{"formula": "pristine Co(0001)", "case": "ordered monolayer of the thiol C11H22S (R-SH → RS* + ½ H2, R = undec-10-enyl)", "xc": "optB88-vdW on rev-vdW-DF2 geometries", "remark": "not checked against measurements; a small difference, which magnifies errors", "reaction energy per added molecule (on going from 3.81 to 4.76 per nm², negative if favourable) [eV]": -2.9, "reaction energy per added molecule (on going from 4.76 to 5.44 per nm², negative if favourable) [eV]": -2.8}
{"formula": "clean GaN(10-10) surface", "case": "ordered monolayer of the carboxylic acid C7H6O2 (R-COOH → RCOO* + H*, R = phenyl, H* on a surface anion), packing density 2.43 molecules/nm², 2 per supercell", "xc": "r2SCAN+rVV10 on rev-vdW-DF2 geometries", "remark": "not checked against measurements", "reaction energy per molecule (from the uncoated surface and the gas, negative if favourable) [eV]": -4.01}
{"formula": "pristine am-Al2O3 surface", "case": "intact adsorbed SiMe3Cl, at a coverage of 0.90/nm²", "xc": "r2SCAN on r2SCAN+rVV10 geometries", "remark": "one small patch, and a learned potential made the glass; at best metastable, as a reacted form is lower", "shift of the vacuum level by the adsorbate (relative to the adsorbate-free surface) [eV]": -1.15}
{"formula": "amorphous In-Ga-Zn oxide (In:Ga:Zn = 10:1:1)", "case": "O atom (bonded to 4 In; 3.46 Å from the defect) at interstitial H (charge -1; as H on metal; nearest metals Zn at 1.8 Å, In at 1.9 Å, In at 2.9 Å, In at 3.3 Å and In at 3.4 Å)", "xc": "HSE06 on r2SCAN geometries", "remark": "such values missed their lab check; a learned potential made the glass; the structure isn't a minimum in HSE06; usually not the lowest form at this charge", "quadrupole coupling C_Q of ¹⁷O [MHz]": -1.46}
{"formula": "bare monoclinic ZrO2(-111)", "case": "C atom (bonded to 2 H and 2 C; one of 2 alike) of intact adsorbed BuSH, coverage 0.75 per nm²", "xc": "r2SCAN ΔSCF on r2SCAN+rVV10 geometries", "remark": "its lab check passed, but had no case like this; at best metastable, as a reacted form is lower", "core-level C 1s binding energy (from the vacuum level of the adsorbate-free surface, calibrated to one measured line) [eV]": 289.87}
{"formula": "InP", "case": "chromium substitutional on indium (CrIn), charge q = 0, 2S = 3", "xc": "hybrid DFT (HSE06)", "remark": "its small supercell probably lowers the symmetry; rough, as its electronic state depends on the k-points; rough, as an atom is too loosely held to be harmonic", "on-site force constant of Cr (softest direction) [eV/Å²]": 8.8, "on-site force constant of Cr (intermediate direction) [eV/Å²]": 9.1, "on-site force constant of Cr (stiffest direction) [eV/Å²]": 9.8}
{"formula": "a-InZnO (In:Zn = 2:1)", "case": "O atom (bonded to 4 In at 2.08 to 2.28 Å), melt-quench model no. 3, without defects", "xc": "r2SCAN with semicore states", "remark": "such values missed their lab check; a learned potential made the glass", "quadrupole coupling C_Q of ¹⁷O [MHz]": -1.59}
{"formula": "ZrSiO4", "sg": "I41/amd", "case": "fluorine–vacancy complex (FO–VO), charge +1, atom: Si with 2 O at 1.64 to 1.65 Å and 1 F at 1.78 Å, 1.3 Å from the defect", "xc": "DFT (r2SCAN)", "Bader charge of Si (ground state) [e]": 1.85, "change in the Bader charge of Si (from the perfect crystal) [e]": -1.34}
{"formula": "an extra Ag atom in fluorosilicate glass (SiOF) with 7% F", "case": "charge 0, mean over cells", "xc": "DFT (r2SCAN)", "remark": "the glass is a bond-switching model", "Bader charge of Ag (at the transition state of migration) [e]": 0.15, "net spin moment (at the transition state of migration) [μB]": 1, "distance from Ag to its nearest atom (at the transition state of migration) [Å]": 2.64, "strain energy of the glass (at the transition state of migration) [eV]": 0.41}
{"formula": "the reactant complex of the gas-phase ligand exchange SiH(OCH3)3 + AlH3 → SiH2(OCH3)2 + AlH2(CH3O)", "case": "singlet", "xc": "PBE0-D3(BJ)//ωB97X-D3(BJ)", "remark": "not checked against measurements", "enthalpy at 298 K relative to the separated reactants [kJ/mol]": -93.4}
{"formula": "a-InGaZnO (In:Ga:Zn = 1:1:4)", "case": "Zn atom (bonded to 4 O at 1.95 to 2.05 Å) (the 3rd highest in coupling of 3 such), melt-quench model no. 5, without defects", "xc": "LAK on r2SCAN geometries", "remark": "such values missed their lab check; a learned potential made the glass", "quadrupole coupling C_Q of ⁶⁷Zn [MHz]": -16.0}
{"formula": "freestanding anatase-phase (I41/amd) TiO2 nanosheet with (101) faces and 6 cation layers", "case": "2×1, no adsorbates, 2 In_Ti + 1 V_O / 39 Å², dopants in the outermost cation layer", "xc": "PBEsol on r2SCAN+rVV10 geometries", "remark": "not checked against measurements", "solution energy (taking up bixbyite In2O3 and giving off rutile TiO2) [eV per In]": 1.162, "change on doping in the vacuum-level step (face near the dopants minus far face) [eV]": -0.56}
{"formula": "a-InGaO (In:Ga = 2:1)", "case": "O atom (bonded to 2 In and 1 Ga at 1.81 to 2.18 Å), melt-quench model no. 3, without defects", "xc": "r2SCAN with semicore states", "remark": "such values missed their lab check; a learned potential made the glass", "quadrupole coupling C_Q of ¹⁷O [MHz]": 5.29}
{"formula": "extra O atom at an interstitial site near the amorphous HfO2/amorphous In2O3 interface", "case": "site in a-HfO2 at 3.1 Å from interface no. 1, coordinated by 3 Hf in the 0 state and by 3 Hf in the -2 state", "xc": "HISS", "remark": "one site in one model; includes a wider rearrangement of the stack; the defect moves or rebonds away from this site; not converged with the cell's size; its depth differs with its charge; the same calculation in HSE06 missed its lab check", "effective correlation energy U (charge -1) [eV]": -1.78}
{"formula": "AlN(10-10) with NH2 and H coadsorbed one per site on all first-layer Al and N atoms respectively", "case": "band of the bend of NH bonded to three Al (the 2nd highest in wavenumber of 3 such; one mode per cell) at the reacting site after the step N-H* + N-Hf(NH2)3* → (N)2Hf(NH2)2* + NH3 (earlier: HfCl4 binds at N-H and loses Cl as HCl, then NH3 replaces the grafted group's Cl with NH2, releasing HCl (three times)), lateral cell size 0.9 nm²", "xc": "r2SCAN+rVV10", "remark": "the product may have lower forms", "harmonic wavenumber [cm-1]": 998, "harmonic wavenumber with D in place of H [cm-1]": 799}
{"formula": "alpha-cristobalite SiO2 (101) surface carrying 4.9 × 10¹⁴ single silanols/cm²", "case": "band of the antisymmetric Ir-C stretch of CH bonded to two C and Ir (mixed with the skeletal bend at CH bonded to two C and Ir; rock of CH2 bonded to two C; the higher in wavenumber of 2 such; 2 modes per cell) at the reacting site after the step O-H* + Ir(EtCp)(cod) → O-Ir(cod)* + EtCpH (cod = 1,5-cyclooctadiene), lateral cell size 1.6 nm²", "xc": "r2SCAN+rVV10", "remark": "such values missed their lab check in r2SCAN+rVV10; the product may have lower forms", "harmonic wavenumber of the band's lowest mode [cm-1]": 511, "harmonic wavenumber of the band's highest mode [cm-1]": 535}
{"formula": "a-InGaZnO (In:Ga:Zn = 2:1:3)", "case": "In atom (bonded to 5 O; to 6 O without the defect; 3.34 Å from the defect) at an O vacancy (charge +2; the missing O was bonded to 3 In and 1 Ga; nearest metals In at 2.2 Å, In at 2.3 Å, In at 2.5 Å, Ga at 2.6 Å and Ga at 3.1 Å)", "xc": "HSE06 on r2SCAN geometries", "remark": "such values missed their lab check, which had only other elements; a learned potential made the glass; the sign means little, as η is near 1", "quadrupole coupling C_Q of ¹¹⁵In [MHz]": -211}
{"formula": "Si(100)(2×1) with two H atoms per dimer (one on each Si)", "case": "etch step (*Si)2(*SiH)SiF + HF(g) + H2O(g) → (*Si)(*SiH)SiF2 + *SiH + H2O(g) (HF breaking the Si-Si back bond, with H2O as the proton's relay; doped with P; P in place of a subsurface Si, two bonds from the site), periodic slab with a lateral area of 1.18 nm²", "xc": "r2SCAN+rVV10", "remark": "not checked against measurements; a state is metallic, and so sensitive to the k-mesh", "co-adsorption energy of both molecules before reaction (negative if bound) [eV]": -0.94, "reaction energy (from the separated reactants to the separated products, at the best site found) [eV]": -0.88}
{"formula": "bare hexagonal La2O3(0001)", "case": "band of the umbrella of CH3 bonded to N (mixed with the antisymmetric deformation of CH3 bonded to N; 2 modes per cell) at the reacting site after the step SiMe3(NMe2) → SiMe3* + NMe2*, 1.2 nm² cell", "xc": "rev-vdW-DF2", "remark": "not checked against measurements; the product may have lower forms", "infrared intensity (per cell, field normal to the surface) [km/mol]": 0.6}
{"formula": "unsupported (110) nanosheet comprising 4 cationic layers of orthorhombic Pbcn-Hf0.5Zr0.5O2", "case": "indexed with a = 5.0 Å, b = 5.7 Å, c = 5.2 Å, alternating Hf/Zr layers, coverage of 3 H2O per 39 Å² surface cell on each side", "xc": "r2SCAN+rVV10", "remark": "not checked against measurements; it may have no barrier to the lower form; some molecules are loosely bound and turn easily; sensitive to the arrangement of H; only metastable", "change from the bulk in the spacing between cation layers 1 and 2 (counted from the face with the higher vacuum level) [%]": -0.2, "change from the bulk in the spacing between cation layers 2 and 3 (counted from the face with the higher vacuum level) [%]": 0.2, "change from the bulk in the spacing between cation layers 3 and 4 (counted from the face with the higher vacuum level) [%]": -0.2}
{"formula": "amorphous In-Ga oxide (In:Ga = 1:2)", "case": "O atom (bonded to 2 In and 1 Ga at 1.80 to 2.20 Å), defect-free, quenched sample 7", "xc": "r2SCAN with semicore states", "remark": "such values missed their lab check; a learned potential made the glass", "quadrupole coupling C_Q of ¹⁷O [MHz]": 5.40}
{"formula": "the W adatom on Si-terminated C11b WSi2(112)", "case": "top atoms shifted to the lowest form found in the cut's own cell", "xc": "r2SCAN + transition-state theory with r2SCAN vibrations", "remark": "this method missed its lab check on pure metals' adatoms; its lowest form is W on Si's site plus Si adatom; a lower path may exist; may depend on the cell's size; uses lower magnetic states in which it wasn't relaxed; this form of the face wouldn't be stable in equilibrium", "log10 of the defect's own diffusion coefficient in cm²/s at 300 °C (across [11-1])": -14.0}
{"formula": "cubic diamond (C)", "case": "sulfur-vacancy complex (SC–VC), overall spin moment 0 μB when the defect charge is 0, 1 μB when it is -1", "xc": "hybrid DFT (HSE06)", "remark": "such energies were too low in their lab check", "vertical emission energy if radiative (electron capture at charge 0) [eV]": 1.44, "vertical photoionization energy (electron release from charge -1) [eV]": 1.86, "vertical emission energy if radiative (hole capture at charge -1) [eV]": 3.43, "vertical photoionization energy (hole release from charge 0) [eV]": 3.86}
{"formula": "H/GaAs(110) with 11.8 H atoms nm⁻² adsorbed on the originally clean surface", "case": "lateral cell area of 1.35 nm²", "xc": "r2SCAN+rVV10", "remark": "a rebuilt layer, which a real surface needn't reach; this method missed its lab check on level shifts", "shift of the vacuum level from the unmodified surface (against the potential deep in the slab) [eV]": 0.18}